At the DD-r2SCANH level, C8H28F6N2O4V2 (space group P-1) (at 2 GPa) shows a calculated band gap of 8.07 eV.
According to r2SCAN+SOC, Ta2Mo3 (space group I4/mmm) has a calculated band gap of 0.00 eV.
According to WC, L12 NbCo3 (-1.6% strain applied along the [001] axis) has a calculated band gap of 0.00 eV.
At the HSE12s level, Hf4Fe4Cu2Rh2AlIn3 (space group Fmm2) (+0.5% equibiaxial strain in (001)) shows a calculated band gap of 0.00 eV.